Computed values

Calculations on CH₃F(ads) on NbSi₂(10-12) with Si termination with rev-vdW-DF2 yield a ΔZPE of adsorption of 0.03 eV, an adsorbate net charge from Bader charge analysis of -0.06 e, an adsorbate-induced work function change, one adsorbate per 1.53 nm² of -0.43 eV and a highest harmonic vibrational frequency of the adsorbate of 3062 1/cm. With rev-vdW-DF2, we obtain for AlH(CH₃)I* on γ-TiAl(110) with Al termination (remark: some starts fell apart, so it may be short-lived) a ΔZPE of adsorption of 0.03 eV, an adsorbate net charge from Bader charge analysis of -0.99 e, an adsorbate-induced work function change, one adsorbate per 1.37 nm² of 0.31 eV and a highest harmonic vibrational frequency of the adsorbate of 3009 1/cm. Calculations on Ni(111) with adsorbed CHCOH with rev-vdW-DF2 yield a ΔZPE of adsorption of 0.06 eV, an adsorbate net charge from Bader charge analysis of -0.53 e, an adsorbate-induced work function change, one adsorbate per 0.85 nm² of -0.25 eV and a highest harmonic vibrational frequency of the adsorbate of 3557 1/cm. With rev-vdW-DF2, we obtain for cyclo-C(CHCH₂)CHCHCHCHCH adsorbed on Mo(111) a ΔZPE of adsorption of -0.15 eV, an adsorbate net charge from Bader charge analysis of -1.47 e, an adsorbate-induced work function change, one adsorbate per 1.2 nm² of -0.52 eV and a highest harmonic vibrational frequency of the adsorbate of 3074 1/cm. Calculations on Ru(10-11) with adsorbed CO with rev-vdW-DF2 yield a ΔZPE of adsorption of 0.04 eV, an adsorbate net charge from Bader charge analysis of -0.57 e, an adsorbate-induced work function change, one adsorbate per 0.93 nm² of 0.36 eV and a highest harmonic vibrational frequency of the adsorbate of 1580 1/cm. With rev-vdW-DF2, we obtain for TiCl₄ on Si-terminated TiSi(210) (b < c < a setting) a ΔZPE of adsorption of 0.02 eV, an adsorbate net charge from Bader charge analysis of -0.84 e, an adsorbate-induced work function change, one adsorbate per 0.97 nm² of 0.78 eV and a highest harmonic vibrational frequency of the adsorbate of 387 1/cm. With rev-vdW-DF2, we obtain for W(110) with adsorbed Al(CH₃)Cl₂ (remark: some starts fell apart, so it may be short-lived) a ΔZPE of adsorption of 0.01 eV, an adsorbate net charge from Bader charge analysis of -0.24 e, an adsorbate-induced work function change, one adsorbate per 1.14 nm² of -0.14 eV and a highest harmonic vibrational frequency of the adsorbate of 3024 1/cm. Calculations on Ir(C2H4)2Cp adsorbed on Al/Ir-terminated IrAl(110) with rev-vdW-DF2 yield a ΔZPE of adsorption of 0 eV, an adsorbate net charge from Bader charge analysis of 0.18 e, an adsorbate-induced work function change, one adsorbate per 1.79 nm² of -0.83 eV and a highest harmonic vibrational frequency of the adsorbate of 3152 1/cm.